DFT results

crystal & symmetry & case & theory & remark & ΔE_sub [eV] \\
\hline
orthorhombic CdZn₅Se₆ & #21 & Ga_Zn defect (site 1 of 3), 1 in 10 & PBEsol & doubtful: it relaxed to a cell whose proportions differ from the given one's by over 8% & 1.12 \\
trigonal ordered GaP₀.₆₂₅As₀.₃₇₅ & #156 & Zn_Ga defect (site 2 of 8), 1 in 24 & PBEsol & - & 0.77 \\
triclinic TiN₃Cl₃ & #2 & Te_Cl defect (site 2 of 3), 1 in 12 & LDA & doubtful: it includes the strain energy of another functional's geometry & 3.22 \\
monoclinic Sn₃O₄ & #14 & Ir_Sn defect (6-fold site), 1 in 12 & r2SCAN+rVV10 & - & 3.69 \\
trigonal ordered Mg₀.₁₂₅Cd₀.₈₇₅O & #156 & Zn_Cd defect (site 2 of 3), 1 in 21 & PBEsol & - & -0.73 \\
Ba2SrCl6 & P-62m & S substituting for Cl (12-fold site), 1 in 36 & AM05 & doubtful: it includes the strain energy of another functional's geometry & 3.48 \\
In2Al4N3P3 & P3m1 & Ge substituting for Al (site 4 of 4), 1 in 12 & PET-OMat-S (machine-learned potential) & - & 1.11 \\
monoclinic Pb₅Sn₂Se₂Te₅ & #8 & Ge_Sn defect (next to 3 Se and 3 Te), 1 in 6 & SevenNet-0 (machine-learned potential) & - & 0.56 \\
hexagonal PdAg₃ & #194 & Li_Ag defect, 1 in 18 & AM05 & doubtful: it includes the strain energy of another functional's geometry & -0.61 \\
SrSn2 & P-3m1 & Pb substituting for Sn, 1 in 18 & PET-MAD-S 1.6 (machine-learned potential) & - & 0.22 \\
PdNiZn5 & P4/mmm & Al substituting for Ni, 1 in 4 & r2SCAN & - & 0.70 \\
tetragonal CaB₂C₂ & #140 & Y_Ca defect, 1 in 8 & PET-OMat-S (machine-learned potential) & - & -0.90 \\